- Cu2HOI in Pnma, at 16 GPa: r²SCAN V/N 12.4 Å³/atom
- monoclinic Ta₃Mo₂CrN₆ in C2/m, No. 12, -0.75% biaxial strain in the (001) plane: r²SCAN DOS within ~0.4 eV of E_F 0.348 states/eV per atom
- cubic La₂CoZrO₆ in Fm3̄m, No. 225, on the lattice of La2CoTiO6: PBE (remark: doubtful) DOS within ~0.2 eV of E_F 0.321 states/eV per atom, near-E_F spin polarization 77.98 %, largest atomic spin magnetic moment 0.792 Bohr magnetons
- trigonal ordered Zr₀.₅Ti₀.₅As in P3m1, No. 156, P3m1 order with 32% unlike pairs: PBEsol DOS within ~0.4 eV of E_F 0.430 states/eV per atom, energy per atom referenced to the P6̄m2-ordered phase with 27% unlike pairs 1.633 meV atom⁻¹
- monoclinic ordered Hf₀.₅Ti₀.₅WO₄ in P2/m, No. 10, +2.4% biaxial strain in the (001) plane, other dimensions held: PET-OMat-S (machine-learned potential) (remark: doubtful: it relaxed to a cell whose proportions differ from the given one's by over 8%) strain energy per atom 20.42 meV atom⁻¹, ⟨σ_∥⟩ (tension positive) 10.80 GPa
- Mo2S3Se in Pmn21, +3% biaxial strain in the (010) plane: PBE+D3(BJ) strain energy per atom 24.38 meV atom⁻¹, ⟨σ_∥⟩ (tension positive) 7.141 GPa
- monoclinic ZrSi₃O₈ in C2, No. 5: PBEsol V/N 18.0 Å³/atom
- RuNiSi2 in P21, +2% uniaxial strain along [010]: r²SCAN strain energy per atom 3.045 meV atom⁻¹, uniaxial tensile stress (negative in compression) 4.044 GPa